First-principles data

We ran RPBE on r2SCAN geometries on Ca diffusion by exchange with a vacancy in AlNi in Pm-3m, no. 221 (on Al's site, paired with a vacancy of Al) (remark: not checked against measurements; activation energies built on it missed their lab check) and found that its migration energy for three-dimensional diffusion is 2.08 eV and its highest saddle-point energy for solute jumps, relative to the most stable solute–vacancy pair is 2.08 eV.

We ran DFT-r2SCAN on Ge diffusion by exchange with a vacancy in NV in P-6m2, no. 187 (on N's site, paired with a vacancy of N) (remark: not checked against measurements; a structure wasn't relaxed in its final electronic state; activation energies built on it missed their lab check) and found that its barrier to migration parallel to the (001) plane is 3.75 eV, its upper bound on the 3D migration barrier is 4.64 eV and its highest saddle-point energy for solute jumps, relative to the most stable solute–vacancy pair is 2.22 eV.